With PBEsol, on the structure from r2SCANh, of the electrons alone, at long wavelengths, we obtain for lutetium tungstate (Lu2W3O12) [Pba2] a PBEsol refractive index of 1.839 and a Δn (PBEsol) of 0.050.